DFT results

## ZrPtSi2 [No. 31]
LAK results
DOS within ~0.4 eV of E_F: 0.308 states/eV per atom

## YInAlN3 [P3m1]
mBJ results
calculated E_g: 2.51 eV

## SbBiSeTe2, sheet, two layers, parallel, Te over Te
PET-MAD-S 1.6+D3(BJ) (machine-learned potential) results
bilayer binding energy: 0.191 J/m²

## HfZrCN [No. 156], 3 + 3 superlattice
PBEsol results
DOS within ~0.4 eV of E_F: 0.245 states/eV per atom

## ordered Ta0.5Nb0.5N [No. 25]
r2SCAN results
formation energy per atom: -1.37 eV per atom

## C, sheet, two layers, parallel, C over a hollow
rVV10 results
remark: doubtful
E_vac − E_F: 4.34 eV

## ordered InSe0.5S0.5, two-dimensional crystal, two layers, parallel, Se over S
PBE+D3(BJ) results
bilayer binding energy: 0.184 J/m²

## NiClBr, two-dimensional crystal, two layers, parallel, Cl over Ni
MS2 results
calculated E_g: 1.77 eV

## ordered In0.5Ga0.5S0.5Se0.5, two-dimensional crystal
PBEsol+D3 results
ionization potential: 5.78 eV

## CsSc2CAs [No. 99]
PBEsol results
density: 3.577 g/cm³
nearest-neighbor distance averaged over all atoms: 2.564 angstrom
lattice parameter a: 4.402 angstrom
c-axis lattice parameter: 7.420 angstrom
avg. distance from Sc to its 2 NNs: 2.262 angstrom

## WSTe, sheet
PBE results
calculated direct band gap: 1.592 eV

## YScAlInN4 [No. 6], 2 + 2 superlattice
PBE results
atomic volume: 12.5 Å^3/atom

## FeBr2, two-dimensional crystal, two layers, parallel, Br over a deeper Br
rev-vdW-DF2 results
lattice parameter a: 3.671 angstrom
nearest-neighbor distance averaged over all atoms: 2.602 angstrom
out-of-plane distance between the outermost atoms: 9.267 angstrom
interlayer separation d (center to center): 6.246 angstrom

## CuAgPdSn [No. 6], 1 + 1 superlattice
PBEsol results
avg. distance from Ag to its 12 NNs: 2.847 angstrom
avg. distance from Cu to its 12 NNs: 2.805 angstrom

## Ti2AlC MAX phase [No. 194]
PBE results
density: 3.999 g/cm³
nearest-neighbor distance averaged over all atoms: 2.305 angstrom
lattice parameter a: 3.067 angstrom
c-axis lattice parameter: 13.74 angstrom
avg. distance from C to its 6 NNs: 2.109 angstrom
experimental value: density = 4.1 g/cm³ (211 MAX phase), a = 3.06, c = 13.62 Å (H phase, Cr2AlC type)

## K2AgAs [Cmcm]
HSE06 results
calculated E_g: 1.64 eV